[r²SCAN] Zn2PN3 in Cmc21: κ_L along the highest-κ direction at 300 K (r2SCAN, BTE) = 33.85 W m-1 K-1
[r²SCAN] alpha-cristobalite silica: κ_L along the highest-κ direction at 300 K (r2SCAN, BTE) = 4.72 W m-1 K-1